Simulation summary

Formula, Space group, Functional, Result
Eu2PtN2, I4/mmm, DFT-r2SCAN, max. atomic moment 6.28 Bohr magnetons; magnetization 1.71 T; abs((N_↑ − N_↓)/(N_↑ + N_↓)) at EF 98 %; energy gain of the FM state over the most stable alternative spin configuration 21 meV per magnetic atom
Cs2PbMnCl6, Fm-3m, r2SCAN+U, max. atomic moment 4.48 Bohr magnetons; magnetization 0.00 T; energy gain of the FM state over the most stable alternative spin configuration -3.5 meV per magnetic atom